First-principles data

Hf2Ti2CN3 (space group R-3m) by PBEsol -> electronic density of states near the Fermi level (within about 0.2 eV) 0.310 states/eV per atom
ZrTi2N3 (space group P-3m1, No. 164) by RPBE -> electronic density of states near the Fermi level (within about 0.2 eV) 0.365 states/eV per atom